{"compound": "InP (indium phosphide)", "system": "oxygen incorporated on the phosphorus sublattice adjacent to phosphorus on the indium site, +3 charge state, C_3v configuration", "method": "PBEsol at r²SCAN's lattice", "bond length P-O (at the defect, 64-site cell, one k-point) [Å]": 1.519}
{"compound": "the aqueous cleavage of the Si-Si bond of SiH(OH)2-SiH3 (a cluster model of silicon) by acid hydrolysis with H3O⁺", "system": "3 further explicit waters, etchant at 1 mol/L, an alternative to the lowest path found, associative path", "method": "ωB97M-V/SMD//B3LYP-D4", "remark": "this method missed its lab check; probably too high, as the hydronium must stay beside the bond", "Gibbs energy barrier at 25 °C (largest rise from the reactants or any minimum reached first) [kJ/mol]": 149.6}
{"compound": "ordered Hf0.5Zr0.5O2", "space_group": "Pc, monoclinic", "system": "lanthanum incorporated on the hafnium sublattice adjacent to tungsten incorporated on the hafnium sublattice, polar orthorhombic phase, Hf and Zr in alternate (001) planes, charge -2, spin 3/2, about C1 symmetry, nucleus: W with 6 O at 2.07 to 2.19 Å, part of the defect and with the most spin", "method": "HSE", "remark": "transition-metal guests' couplings missed their lab check; much of the isotropic part may be the PAW potential's error; the PAW potential made test molecules' isotropic parts too large; the orbital term is left out, and may be large; the isotropic part lacks core polarization; in a test radical the isotropic part was over 25% off the all-electron value", "isotropic ¹⁸³W hyperfine coupling a [MHz]": -138}
{"compound": "the reaction NH3* → NH2* + H* on Ru(0001) precovered with 2.9 PF3 per nm²", "system": "1.02 nm² cell", "method": "harmonic transition-state theory on rev-vdW-DF2", "remark": "this method missed its lab check on clean surfaces' barriers", "log10 of the forward rate constant in s⁻¹ (200 °C)": 0.7, "log10 of the forward rate constant in s⁻¹ (300 °C)": 2.8, "log10 of the forward rate constant in s⁻¹ (400 °C)": 4.2, "log10 of the backward rate constant in s⁻¹ (300 °C, per site at unit coverages)": 2.0}
{"compound": "Et3Ga on the bare (110) face of Ta", "system": "not dissociated, surface concentration 0.81E14 cm-2", "method": "r²SCAN+rVV10", "remark": "at best metastable, as a reacted form is lower in r2SCAN+rVV10", "deformation energy of the surface [eV]": 0.49, "deformation energy of the adsorbate [eV]": 2.09, "interaction energy of the deformed adsorbate and surface [eV]": -5.18, "nonlocal dispersion term of the adsorption energy [eV]": -0.73}
{"compound": "CuAu-I ordered In0.5Ga0.5As", "system": "beryllium incorporated on the gallium sublattice adjacent to sulfur incorporated on the arsenic sublattice, In and Ga in alternate (001) planes (the real alloy is mostly random), charge 0, Cs symmetry, local vibrational mode: the 2nd highest of 3", "method": "PBEsol at r²SCAN's lattice", "harmonic wavenumber (64-site cell, one k-point) [cm-1]": 417}
{"compound": "Ni(CH3N(CH3)CH2CHN(CH3)CH3)Cl2(ad) → NiCl2(ad) + CH3N(CH3)CH2CHN(CH3)CH3(ad) on NiAl(100) (Al-terminated)", "method": "r²SCAN+rVV10//rev-vdW-DF2", "remark": "the same calculation in rev-vdW-DF2 missed its lab check; the saddle has no imaginary mode on a rigid slab; an earlier saddle may be higher", "activation barrier from the adsorbed reactant [eV]": 0.29}
{"compound": "an extra B atom in amorphous Ta2N", "system": "mean over cells, no tunneling", "method": "r²SCAN + harmonic transition-state theory", "remark": "not checked against measurements; a most stable site has a host atom moved to another place, and a lower one may have been missed; an unconverged hop may be higher; a site's energy may be too low, if the glass itself settled; for H in metallic glasses such barriers are mostly above the measured ones; a learned potential made the glass; may be off by several orders of magnitude", "log10 of the diffusivity in m²/s (25 °C)": -63.3, "log10 of the diffusivity in m²/s (100 °C)": -51.9, "log10 of the diffusivity in m²/s (400 °C)": -31.7}
{"compound": "rutile SnO2", "space_group": "P4_2/mnm, tetragonal", "system": "carbon incorporated on the oxygen sublattice, charge +3, spin 1/2, about C1 symmetry, nucleus: O with 1 C at 1.38 Å and 2 Sn at 2.25 to 2.29 Å, 1.38 Å from the atom with the most spin", "method": "HSE", "remark": "this charge is never the stable one; a lower, rearranged state exists", "net p spin on the atom (in its PAW sphere) [electrons]": 0.027}
{"compound": "rutile TiO2 with 1 Ti replaced by Er and 1 interstitial hydrogen in a supercell of 16 formula units", "system": "most stable of the configurations tested, unstressed P1 structure, axes as in ideal rutile with a ≤ b", "method": "DFT-LDA", "remark": "not checked against measurements; the rutile cell can't hold a distortion that may lower it; undoped rutile TiO2 comes out much too soft; includes local shifts around the defects", "mean polar displacement of Ti along a [Å]": 0.015, "mean polar displacement of Ti along b [Å]": 0.013, "mean polar displacement of Ti along c [Å]": 0.017}
{"compound": "WS2", "system": "recoiling S atom, 2H polytype, bonded to 3 W, 150-atom cell at 0 K, at r2SCAN+rVV10's lattice, kicked about 3° off [000-1], 128° from pointing at a bonded neighbour, on a line that passes 0.2 Å from the W atom 4.7 Å ahead, one trajectory after a recoil of 9.09 eV", "method": "r²SCAN molecular dynamics", "number of vacant S sites left": 1, "number of vacant W sites left": 0.00, "number of atoms left out of place (interstitial, shifted or on another element's site)": 2, "number of atoms that took a like atom's site": 0.00, "final distance of the struck atom from its site [Å]": 2.2}
{"compound": "Co_5 on TiN(111) terminated by a complete O layer in the sites of the next N layer, with one-third of the O atoms carrying H", "method": "r²SCAN+rVV10", "remark": "an idealized termination; this method missed its lab check; reactions weren't searched for, so a lower one may exist", "energy of a form that breaks surface bonds, relative to the lowest intact form [eV]": -1.54}